Formula; Symmetry; System; Theory; Remark; Work function [eV]
AuIn2Sn2Sb; R-3m; (11-20) surface, 10.8 Å film; HSE06; -; 4.19
LaIrSn; P-62m; (10-10) slab, film thickness 19.3 Å; r2SCAN+SOC; -; 2.81
Zr3AlN; Cmcm; (110) slab, film thickness 12.8 Å; PBEsol; -; 3.32
Y2PTe; R-3m; (11-20) surface, 8.1 Å film; r2SCAN; -; 3.21
NiCu2Al3; P4/mmm; (110) surface, 10.4 Å film; PBEsol; -; 4.63
LaPt3Sb; I4mm; (100) slab, film thickness 12.5 Å; mBEEF; -; 3.97
Y2RhSi2; P4/mbm; (100) slab, film thickness 9.7 Å; N12; -; 3.06
zirconium monotelluride; -; neutral Zr_Te defect in a sheet, calculated in a cell of 36 atoms; r2SCAN; doubtful; 3.81